Within TASK, interstitial H in the Al2O3/Si(001) interface region (interface 2, a-Al2O3 on the lower Si(001) face, 1.0 Å into the Al2O3, charge +1: bonded to 1 O, charge -1: bonded to 1 Si) (remark: one site in one model; its depth differs with its charge; the same calculation in HSE06 missed its lab check) is found to have a thermodynamic transition level ε(+1/-1) relative to the Si valence band maximum of 0.67 eV.

the Au_Si–H complex near the Si(001)/SiO2 interface (3.6 Å on the silicon side of interface no. 1) was studied in HISS (remark: one site in one model; not checked against measurements), where its thermodynamic transition level ε(+1/0) relative to the Si valence band maximum equals 0.01 eV and its thermodynamic transition level ε(0/-1) relative to the Si valence band maximum equals 0.99 eV.

interstitial H near the interfaces of Hf0.5Zr0.5O2 on an interfacial SiO2 layer on Si(001) (interface 1: SiO2/top Si(001) face, depth into amorphous SiO2: 0.7 Å, bonded neighbors: 2 Si (charge +1), 1 Si (charge -1)) was studied in HSE06 (remark: one site in one model; not converged with the cell's size; its depth differs with its charge; this method missed its lab check), where its thermodynamic transition level ε(+1/-1) relative to the Si valence band maximum equals 0.74 eV, its thermodynamic transition level (+1/-1), energy below the conduction band minimum of Si equals 0.38 eV, its +1/-1 CTL referenced to the VBM of amorphous SiO2 equals 4.66 eV, its (+1/-1) charge transition level below the CBM of amorphous SiO2 equals 2.82 eV, its +1/-1 CTL referenced to the VBM of amorphous Hf0.5Zr0.5O2 equals 3.85 eV and its (+1/-1) charge transition level below the CBM of amorphous Hf0.5Zr0.5O2 equals 1.46 eV.

Within TASK, the P_Si–H complex near the Si(001)/Si2N2O interface (3.5 Å on the silicon side of interface no. 1) (remark: one site in one model; one charge is only metastable; includes a wider rearrangement of the stack; an unsure charge correction; the same calculation in HSE06 missed its lab check) is found to have a thermodynamic transition level ε(+1/0) relative to the Si valence band maximum of 1.21 eV.

interstitial H near the interface of HfO2/SiO2 on Si(110) (6.5 Å into the Si from interface 1, the upper (110) face of Si against SiO2, bonded to 2 Si at charge +1, bonded to 1 Si at charge -1) was studied in HISS (remark: one site in one model; a metastable level in HSE06; the same calculation in HSE06 missed its lab check), where its thermodynamic transition level ε(+1/0) relative to the Si valence band maximum equals 1.25 eV and its thermodynamic transition level ε(0/-1) relative to the Si valence band maximum equals 0.88 eV.

In on Si's site near the interface of Si4O5N2 on Si(001) (3.4 Å into the Si from interface 1) was studied in TASK (remark: one site in one model; one charge is only metastable; the same calculation in HSE06 missed its lab check), where its thermodynamic transition level ε(0/-1) relative to the Si valence band maximum equals -0.06 eV.

a near-interface Si2O≡Si• center with added S in HfO2/Si(001) (top interface HfO2/Si(001), no. 1, 0.5 Å on the Si side) was studied in r2SCAN (remark: one site in one model; a metastable level in HSE06; a lower structure may be missing; the passivant also bonds to other atoms; the defect moves or rebonds away from this site; the same calculation in HSE06 missed its lab check), where its thermodynamic transition level ε(+1/0) relative to the Si valence band maximum equals 0.09 eV.

Within TASK, interstitial H in the Si3N4/Si(001) interface region (1.5 Å deep in the amorphous Si3N4 measured from interface #2, number of bonds: 1 to N for charge +1 e, 1 to Si for charge -1 e) (remark: one site in one model; one charge is only metastable; the H stays a proton, with its electrons on the stack's own atoms; the same calculation in HSE06 missed its lab check) is found to have a thermodynamic transition level ε(+1/0) relative to the Si valence band maximum of 1.74 eV.

a vacant O site near the interface of the ZrO2/SiO2 stack on the (001) face of Si (within amorphous SiO2, 1.7 Å from interface 3 (second SiO2/ZrO2 boundary), 2 Si neighbours at the site) was studied in TASK (remark: one site in one model; one charge is only metastable; includes a wider rearrangement of the stack; not converged with the cell's size; the same calculation in HSE06 missed its lab check), where its thermodynamic transition level ε(+2/+1) relative to the Si valence band maximum equals 1.47 eV.